First-principles data

Task: estimate the HSEsol result for an isolated sheet of HfVS<sub>2</sub>Se<sub>2</sub> [Cm, #8] (1L).
Answer: electronic density of states near the Fermi level (within about 0.2 eV) 0.142 states/eV per atom, spin polarization near the Fermi level 41.17 % and largest on-site spin moment 1.438 μB